Simulation summary

Compound	Space group	Case	Functional	Einstein wavenumber ν̃_E in the stiffest direction with the remaining atoms held fixed [cm-1]	Middle principal Einstein frequency of the atom with the rest of the lattice held fixed [cm-1]	Lowest vibrational wavenumber from the single-atom partial Hessian (all other atoms frozen) [cm-1]
wurtzite aluminum nitride	P6_3mc	(N_i–N_i) defect complex, charge 0, C1 symmetry, atom: the other of the defect's two N, with 2 N and 3 Al as neighbours	r²SCAN	1136	996	463